formula	space group	system	theory	result
Ga2IrRu	#225	-	r²SCAN	lattice constant a 6.013 Å; mass density 13.22 g/cm^3; mean NN distance 2.604 Å
CuIrLa	#187	-	PET-OMat-S (machine-learned potential)	volume 21.2 Å3/atom
SnSi2	#10	-	MS2	calculated direct band gap 0.403 eV
Al2Ge4O11	#2	-	SCAN+rVV10	reciprocal of the direction-averaged inverse hole effective mass 3.289 m0
Al2La2S	#166	-	r²SCAN	phonon contribution to the basal-plane electrical resistivity at room temperature 60.24 micro-ohm cm; phonon-limited resistivity along the c axis at room temperature 58.96 micro-ohm cm; total EPC strength λ 0.445; mean free path of electrons at room temperature 5.968 nm
Co10SiGe	C2/m	-	HSE06	volume 11.8 Å3/atom
Al2Pt3La	#191	under +4.5% shear between [0001] and [11-20]	r²SCAN	mean NN distance 2.645 Å; min. Al–1NN distance 2.515 Å; distance from Al to its farthest first-shell neighbor 2.613 Å
Y4SbS3	#139	-	r²SCAN	phonon contribution to the basal-plane electrical resistivity at room temperature 38.80 micro-ohm cm; phonon-limited resistivity along the c axis at room temperature 44.62 micro-ohm cm; total EPC strength λ 0.698; mean free path of electrons at room temperature 3.607 nm
Ge2Si	#156	-0.75% (0001) biaxial strain	HSE06	calculated electronic band gap 1.04 eV
ordered K0.5Na0.5C	#59	-	GGA-PBEsol	E_f 0.28 eV/atom
Zr3HfAl8	P3m1	-	GGA-PBEsol	volume 17.2 Å3/atom
Ga3InPSbAs2	#25	-	r²SCAN	E_f -0.37 eV/atom